Computed values

Compound & Functional & Remark & Base-10 logarithm of the doping limit per cm³ \\
\hline
zinc-doped GaSe with a dopant concentration of 10^16.55 cm⁻³, grown at 900 °C and anion share 1 & VASP (PBEsol with hybrid band edges) & in holes, at the solubility limit & 15.69 \\
Si with 20% Ge, doped with 10^19.15 cm⁻³ Ga, grown at 700 °C with 10^−3.5 bar of hydrogen, annealed at 400 °C & our DFT code (r²SCAN) & in holes, at the solubility limit & 20.04 \\
solid solution of 30 mol% MoS₂ in WS₂, Nb-doped at a level of 10^20.56 cm⁻³, grown under hydrogen (10^−4 bar, 900 °C, anion share 1) and thermally annealed at 550 °C & VASP (PBEsol) & hydrogen from H2 or its compound with the anion, whichever gives it the lower chemical potential; in holes, at the solubility limit & 20.75 \\
silver-doped CdTe with a dopant concentration of 10^19.5 cm⁻³, grown at 900 °C and anion share 1 & HSE (33% exact exchange) defect energies in mass action & in holes, at the solubility limit & 19.53 \\
325 °C-grown InSe + 20% GaSe alloy (anion share 0.6, Zn dopant at 10^15 atoms/cm³) & VASP (PBEsol with hybrid band edges) & in holes, at the solubility limit & 13.64 \\
sodium-doped SnO with a dopant concentration of 10^19.7 cm⁻³, grown at 475 °C and anion share 1 & VASP (PBEsol with hybrid band edges) & in holes, at the solubility limit & 18.50 \\
crystal of SnS with sodium doping of 10^20.1 per cm³, thermally annealed at 275 °C following 400 °C growth at anion share 1 under hydrogen at 10^−2.5 bar & VASP (PBEsol) & hydrogen from H2 or its compound with the anion, whichever gives it the lower chemical potential; in holes, at the solubility limit & 20.31 \\
beryllium-doped BAs with a dopant concentration of 10^18.4 cm⁻³, grown at 900 °C and anion share 1 & our DFT code (r²SCAN) & in holes, at the solubility limit & 19.52 \\
650 °C-grown Si with 10^20.2/cm³ Al doping & VASP (PBEsol with hybrid band edges) & in holes, at the solubility limit & 17.92 \\
hexagonal 4H-SiC with Al at a doping level of 10^19.5 cm⁻³ (growth conditions: 1850 °C, anion share 1) & VASP (PBEsol) & in holes, at the solubility limit & 20.38 \\
750 °C-grown CdTe + 8% MgTe alloy (anion share 1, Li dopant at 10^17 atoms/cm³) & VASP (PBEsol) & in holes, at the solubility limit & 19.82 \\
MoSe2, doped with 10^20.7 cm⁻³ Nb, grown at 900 °C with anion share 0.8 & VASP (PBEsol) & in holes, at the solubility limit & 21.02 \\